Calculated properties

[ωB97X-D3(BJ)] reactant complex of the gas-phase abstraction Rh(MeCp)(chd) + CH3 → Rh(cyclo[C(CH2)CHCHCHCH])(chd) + CH4, doublet; chd: 1,3-cyclohexadiene: S_rel (298 K, 1 bar, separated reactants as zero) = -103.0 J/(mol K), net Hirshfeld charge on the first reactant moiety = 0.00 e, N_α − N_β on the first reactant fragment = 0.03
[ωB97X-D3(BJ)] reactant complex of the gas-phase protolysis MoH2Cp2 + CH3CH(CH3)OH → MoH(CH3CH(CH3)O)Cp2 + H2, 2S+1 = 1: S_rel (298 K, 1 bar, separated reactants as zero) = -167.9 J/(mol K), net Hirshfeld charge on the first reactant moiety = 0.05 e
[ωB97X-D3(BJ)] the reactant complex of the gas-phase abstraction Ni(acac)2 + NH2 → Ni(CH3C(O)CHC(CH2)O)(acac) + NH3, quartet; acac: acetylacetonate (remark: a ground state's spin is unsure): S_rel (298 K, 1 bar, separated reactants as zero) = -144.6 J/(mol K)
[ωB97X-D3(BJ)] reaction intermediate (WF6 + GeH2 → W(GeH2F)F5, insertion, gas phase), singlet state, after bond formation but before bond cleavage: S_rel (298 K, 1 bar, separated reactants as zero) = -137.5 J/(mol K), net Hirshfeld charge on the first reactant moiety = -0.30 e
[ωB97X-D3(BJ)] product-complex minimum on the gas-phase potential energy surface for the protolysis ZrH2Cl2 + H2 → ZrH3Cl + HCl, 2S+1 = 1: S_rel (298 K, 1 bar, separated reactants as zero) = -97.0 J/(mol K), net Hirshfeld charge on the first reactant moiety = 0.02 e
[ωB97X-D3(BJ)] reactant complex of the gas-phase ligand exchange Ni(acac)2 + Al(CH3)2Cl → Ni(acac)Cl + Al(acac)(CH3)2, triplet; acac: acetylacetonate (remark: a ground state's spin is unsure): S_rel (298 K, 1 bar, separated reactants as zero) = -194.8 J/(mol K)
[ωB97X-D3(BJ)] the reactant complex of the gas-phase protolysis RuCl4 + HCOOH → Ru(HCOO)Cl3 + HCl, singlet (remark: a ground state's spin is unsure): S_rel (298 K, 1 bar, separated reactants as zero) = -154.0 J/(mol K)
[ωB97X-D3(BJ)] the reactant complex of the gas-phase protolysis Ti(OH)3I + H2O → Ti(OH)4 + HI, singlet: S_rel (298 K, 1 bar, separated reactants as zero) = -145.6 J/(mol K), net Hirshfeld charge on the first reactant moiety = -0.16 e